Calculated properties

Crystal & Symmetry & Functional & ΔE_f [eV per atom] \\
\hline
trigonal intermetallic Ag2AuIn & P3m1, no. 156 & PET-OMAD-S (machine-learned potential) & 0.0 \\